Within r²SCAN+rVV10, Au2Br5Li (No. 1) is found to have an exfoliation energy per unit area of 13.6 meV/Å^2, an E_exfol/atom of 75 meV/atom and a vacuum level difference between the two sides of the monolayer of 0.15 eV.
CaBiF6 (C2/m) was studied in r²SCAN+rVV10, where its exfoliation energy per unit area equals 18.4 meV/Å^2, its E_exfol/atom equals 70 meV/atom and its IE (monolayer) equals 7.81 eV.